When NaIrS2 (space group R-3m) is calculated with DFT-r2SCAN, the shear modulus μ is 43 GPa and the Young's modulus (Y) is 108 GPa.
We ran DFT-r2SCAN on AsPdRh (space group No. 129) and found that its mass density is 10.12 g/cm³, its energy relative to competing phases is -31 meV per atom, its cohesive energy is 4.62 eV/atom and its electronic DOS g(EF) is 0.14 per eV per atom.